Within DFT (r2SCAN), NiSi (nickel monosilicide) (#62) (MnP prototype, b < a < c setting, negative hydrostatic pressure) (remark: past the first instability in r2SCAN) is found to have a d_min(Ni–Ni) at peak stress (neighbor pairs of the unstrained lattice) of 2.76 Å, a longest Ni–Ni bond length at peak stress (bonds as defined in the unstrained crystal) of 3.30 Å, a smallest nickel–silicon separation at maximum stress between atoms that were neighbours at zero strain of 2.46 Å, a d_max(Ni–Si) at peak stress over pairs that are neighbors at zero strain of 2.67 Å, a d_min(Si–Si) at peak stress (neighbor pairs of the unstrained lattice) of 2.95 Å and a longest Si–Si bond length at peak stress (bonds as defined in the unstrained crystal) of 2.95 Å.